DFT results

Na₅Sn₂ in #166, at the r2SCAN equilibrium geometry by r²SCAN + Boltzmann transport with a constant mean free path (remark: not checked against measurements) => transverse orbital magnetoresistance Δρ/ρ at Bλ = 100 T nm (averaged over three axes) 0.46 %, transverse orbital magnetoresistance Δρ/ρ at Bλ = 1000 T nm (averaged over three axes) 23 %, orbital Δρ_∥/ρ_0 averaged over three axes at Bℓ = 100 T·nm 0.28 %, orbital Δρ_∥/ρ_0 averaged over three axes at Bℓ = 1000 T·nm 15 %
hydroxylated m-HfO₂(1̄11) with 2.3 terminal and 2.3 bridging OH groups per nm², band of the bend of OH bonded to two Hf (the higher in wavenumber of 2 such; 3 modes per cell) at the reacting site before the step O-H* + HfI4 → O-HfI3* + HI, supercell cross-section 1.3 nm² by r²SCAN+rVV10 (remark: not checked against measurements) => infrared intensity per cell for polarization perpendicular to the surface 1.3 km/mol
Al₂O₃, recoiling O atom, corundum structure, PKA coordinated by 4 Al, 190-atom supercell at 0 K, recoil direction [-0.23 1 -0.77 0.51], 55° from the direction to a bonded neighbor, impact parameter 0.7 Å with the O atom 2.6 Å ahead, single trajectory, PKA energy 39.1 eV by RPBE on r²SCAN geometries (remark: not checked against measurements) => E_stored (relaxed defect configuration) 10.94 eV
a-InGaZnO₄ at a low density of 4.75 g/cm³, O atom (bonded to 1 In, 1 Ga and 1 Zn; 2.72 Å from the defect) at an O vacancy (charge 0; the missing O was bonded to 2 In, 1 Ga and 1 Zn; nearest metals Zn at 1.8 Å, Ga at 1.9 Å, In at 2.6 Å, In at 2.6 Å and Ga at 3.3 Å) by LAK on r²SCAN geometries (remark: such values missed their lab check; a learned potential made the glass; the sign means little, as η is near 1) => ¹⁷O C_Q -3.72 MHz
TiN (100), bare, reaction Hf(NMe2)4 → C8H23HfN4* + H* (by C-H scission, on the surface's metal atoms; Hf(NMe2)4 = tetrakis(dimethylamido)hafnium) at a full inhibitor layer of pyridine (bound by pyridine → C5H4N* + ½ H2; 4.5 per nm²), less one molecule per cell,, 1.78 nm² slab cell, gas phase at 10 Pa by transition-state theory on rev-vdW-DF2//r²SCAN+rVV10 (remark: not checked against measurements; a higher saddle may lie on the way; with estimated vibrations) => lg(k_rev/s⁻¹), T = 250 °C 12.1, log10 of the reaction probability at 250 °C -29.6
V_O near the interfaces of a Hf₀.₅Zr₀.₅O₂/SiO₂ bilayer on Si(001), 0.1 Å into the amorphous Hf0.5Zr0.5O2 from interface 2, the first interface of SiO2 with Hf0.5Zr0.5O2, total charge 0, reaction: the O vacancy + H2 → 2 H on its cations by HSE06 hybrid DFT (remark: one path at one site in one model; an end point may not be fully relaxed; not checked against measurements) => barrier for the forward reaction 0.21 eV, reverse barrier 1.98 eV, energy of reaction (final minus initial state) -1.77 eV
amorphous SiO₂ with a free OH density of 1.4 nm⁻², etch step (*O)3Si(OH) + HF(g) → (*O)2SiF(OH) + *OH (HF breaking the Si-O back bond, with a neighbouring group of the surface as the proton's relay), reacting Si initially has O nearest neighbors at 1.62, 1.64, 1.64 and 1.66 Å and loses its bond to the one at 1.64 Å, 1.45 nm² cell by HSE06-D3(BJ)//r²SCAN+rVV10 (remark: one patch of a glass that a learned potential made; one site of one small amorphous model; the surface is metastable, as it has a lower form) => calculated HOMO–LUMO gap of the thin slab before the step, including surface states 6.90 eV, pre-reaction highest occupied energy level of the slab with respect to vacuum -8.95 eV, slab LUMO energy vs. vacuum before the reaction step -2.05 eV
HCOO* → HCO* + O* on Cu(111) by rev-vdW-DF2 (remark: not checked against measurements) => reaction energy for separately adsorbed reactants and products 1.80 eV
HCO adsorbed on Mo(110) precovered with 10.7 F per nm², 1.12 nm² cell by rev-vdW-DF2 (remark: the layer rearranges into a higher form than its reference, and a lower one may exist; the layer has a lower arrangement that the search missed) => q_ads (Bader) -1.06 e, change in work function due to adsorption 0.15 eV, ω_max of the adsorbate (harmonic) 2978 cm-1
amorphous In-Ga-Zn oxide (In:Ga:Zn = 2:1:2), Zn atom (neighbours O at 1.88, 1.92, 2.02 and 2.08 Å; H at 1.74 Å; nearest metal Zn at 2.71 Å; 1.74 Å from the defect) at interstitial H (charge 0; as H on metal; nearest metals Zn at 1.7 Å, Zn at 2.0 Å, In at 3.1 Å, Ga at 3.1 Å and Zn at 3.3 Å) by r2SCAN meta-GGA (remark: a learned potential made the glass; the structure isn't a minimum in HSE06; the isotropic part lacks core polarization; this form is never the stable one in HSE06) => ⁶⁷Zn isotropic hyperfine parameter A_iso -53.1 MHz, principal ⁶⁷Zn HFCC (smallest in magnitude) -41.1 MHz, ⁶⁷Zn hyperfine tensor eigenvalue of second-largest magnitude -44.7 MHz, principal ⁶⁷Zn HFCC (largest in magnitude) -73.4 MHz
the gas-phase reaction AlCl2(NEtMe) → AlCl(NEtMe) + Cl by a collision-limit estimate on ωB97M-V//PBE0-D3(BJ) (remark: not checked against measurements) => log10 of an upper bound on the high-pressure rate constant in s⁻¹ at 200 °C -39.1, log10 of an upper bound on the high-pressure rate constant in s⁻¹ at 300 °C -29.3, log10 of an upper bound on the high-pressure rate constant in s⁻¹ at 400 °C -22.5
SiH₃ on Ru(0001)-(1×1)-H with H in fcc hollow sites, non-dissociative adsorption, θ = 0.99 nm⁻² by vdW-DF2 (remark: not checked against measurements; a bond of the surface opens) => binding energy to the surface (negative if bound) -1.17 eV
ZrAl in #63, Zr monovacancy (V_{Zr}) by GGA-PBEsol (remark: the same calculation in r2SCAN missed its lab check on diffusion in compounds; its lowest form is Al vacancy plus Al on Zr's site) => activation energy for migration along [001] 1.66 eV, Q∥c (formation plus migration), stoichiometric crystal at 300 °C 4.42 eV, activation energy for c-axis migration, measured from the lowest-lying metastable configuration on the path 1.45 eV
O_Ni defect 1.4 Å beneath the Al-terminated (100) surface of NiAl, oxygen relaxes away from the ideal site by RPBE on rescaled rev-vdW-DF2 geometries (remark: the same calculation in rev-vdW-DF2 missed its lab check on pure metals; the clean slab may be magnetic) => E_sub (O vs. H₂O(g) − H₂(g), Ni vs. FM solid Ni) -0.70 eV
wurtzite GaN, interstitial Rh atom (Rhᵢ), total magnetization (μB): 1 for q = +2, 2 for q = +1 by HISS (remark: such barriers missed their lab check, and real ones can be far lower) => classical electron capture barrier at charge +2 from the configuration coordinate diagram 0.57 eV, non-radiative electron-capture barrier by Marcus theory, starting from charge state +2 0.54 eV, Marcus activation energy for hole capture by the defect in charge state +1 0.18 eV
polar orthorhombic (Pca21) HfO₂ with Sc on 6.25% of the cation sites and compensating vacancies on 1.56% of the O sites, biaxially strained (0%) (111) film, one Hf₃₀Sc₂O₆₃ special quasi-random supercell, monodomain state, direction 1 the long axis and direction 3 the polar axis, with P measured from fluorite by GGA-PBEsol (remark: not checked against measurements) => elastic constant C11 379 GPa, elastic constant C22 386 GPa, elastic constant C33 388 GPa, elastic constant C23 130 GPa, elastic constant C13 117 GPa, elastic constant C12 150 GPa
(2×1)-reconstructed Si₀.₅Ge₀.₅(100) with each dimer atom capped by one H, reaction Ge-H* + Si2H6 → Ge-SiH2(SiH3)* + H2, 1.22 nm² slab cell, gas phase at 10 Pa by transition-state theory on r²SCAN+rVV10 (remark: this method missed its lab check on sticking probabilities; one random arrangement of the alloy) => common logarithm of the net per-site reaction rate in s⁻¹ at 150 °C, competition from other reactions ignored -19.5, common logarithm of the net per-site reaction rate in s⁻¹ at 250 °C, competition from other reactions ignored -15.6, common logarithm of the net per-site reaction rate in s⁻¹ at 350 °C, competition from other reactions ignored -13.0, common logarithm of the net per-site reaction rate in s⁻¹ at 450 °C, competition from other reactions ignored -11.0
β-Si₃N₄, interstitial H atom complexed with Si-site P (Hᵢ–P_{Si}), charge 0, Cs symmetry, local vibrational mode: the 3rd highest of 3, mostly of atoms other than the defect's H, in a phonon gap by PBEsol at r²SCAN's lattice (remark: its lab check passed, but had no case like this) => harmonic vibrational frequency 790 cm-1
SiH₂Cl₂ + HCl → SiHCl₃ + H₂ (gas-phase protonolysis) by r²SCAN-D4//ωB97X-D3(BJ) (remark: the same calculation in ωB97M-V missed its lab check on activation energies) => activation enthalpy at 298 K relative to the separated reactants on the singlet surface 130.1 kJ mol⁻¹
gaseous Si(iPr)F3, name: trifluoro(isopropyl)silane by B2GP-PLYP-D3(BJ)//ωB97X-D3(BJ) (remark: not checked against measurements) => VIE 11.40 eV, first adiabatic ionization energy 10.26 eV
isolated slab with 8 metal-atom layers built from bulk ferroelectric Pca21 Hf₀.₅Zr₀.₅O₂ in the (011) orientation, polar axis: c, ordering: alternate Hf/Zr planes, positive face: F⁻ added, negative face: O → F, count on each face: 1 per 37 Å² cell by LDA on r²SCAN+rVV10 geometries (remark: not checked against measurements; rough, as the bare film leaves this phase) => energy change relative to the clean slab per surface charge pair added, with HF uptake and H₂O release (negative if favourable) -2.124 eV
otherwise clean Si(001)-2×1 with rebonded SB steps, reaction H* + H* → H2(g) (recombinative desorption) at the two atoms of the upper terrace's last dimer (Si-H and Si-H), 4.73 nm² cell by HSE06-D3(BJ)//r²SCAN+rVV10 (remark: r2SCAN+rVV10 missed its lab check on barriers; the steps were kept buckled, though a level form with spins is lower in some methods) => forward activation energy 2.40 eV, ΔE‡_rev (adsorbed products) 0.48 eV
gas-phase ion-pair process e⁻ + Sn(NCO)₄ → Sn(NCO)₃⁺ + NCO⁻ + e⁻ by B2GP-PLYP-D3(BJ)//ωB97X-D3(BJ) (remark: not checked against measurements) => reaction threshold energy from thermochemistry at 0 K 8.66 eV
Al(dmap) adsorbed on Al-terminated θ-CuAl2(001) precovered with 10.9 O per nm², 1.46 nm² cell, dmap: 1-dimethylamino-2-propoxide by rev-vdW-DF2 (remark: this method missed its lab check on clean surfaces; the surface itself rearranges; the layer rearranges into a lower form than its reference; the layer has a lower arrangement that the search missed; may include a further rebuilding of the surface) => formation energy w.r.t. Al(s) + CH₄(g) + H₂O(g) + NH₃(g) + H₂(g) 0.53 eV, ΔE_ads relative to the clean surface (positive = weaker adsorption) -1.84 eV